First-principles data

| formula | space group | case | functional | result |
|---|---|---|---|---|
| vanadium oxide VO | Pmmn, #59 | (010)-oriented surface | the study of adsorption in HSE06 (starting from r2SCAN's structures) | CO adsorption energy (HSE06) -1.05 eV; H2O adsorption energy (HSE06) -0.54 eV; CO adsorption energy minus H2O adsorption energy with the HSE06 hybrid functional -0.51 eV |
| cesium copper hafnium selenide CsCuHfSe3 | Cmcm, #63 | (130)-oriented surface, slab: large | the study of adsorption in HSE06 (starting from r2SCAN+rVV10's structures) | CO adsorption energy (HSE06) -0.61 eV |
| lanthanum selenide La2Se3 | Pnma, #62 | (100)-oriented surface, slab: large | the study of adsorption in HSE06 (starting from r2SCAN+rVV10's structures) | CO adsorption energy (HSE06) -0.33 eV |
| copper titanium sulfide Cu4TiS4 | I-42m, #121 | (001)-oriented surface, slab: large | the study of adsorption in HSE06 (starting from r2SCAN+rVV10's structures) | CO adsorption energy (HSE06) -0.47 eV |
| nickel platinum phosphide NiPtP4 | P-1, #2 | (110)-oriented surface, slab: large | the study of adsorption in HSE06 (starting from r2SCAN+D4's structures) | CO adsorption energy (HSE06) -0.64 eV |
| SnP | I4mm | (110) surface | the study of adsorption in HSE06 (starting from r2SCAN's structures) | CO adsorption energy (HSE06) -0.01 eV |
| silver copper tantalum selenide AgCu2TaSe4 | P-42m, #111 | (001)-oriented surface, slab: large | the study of adsorption in HSE06 (starting from r2SCAN's structures) | CO adsorption energy (HSE06) -0.83 eV |
| (0001) Mo3Ge2N2 surface | P-6m2, #187 | - | the study of adsorption in HSE06 (starting from r2SCAN's structures) | CO adsorption energy (HSE06) 0.02 eV |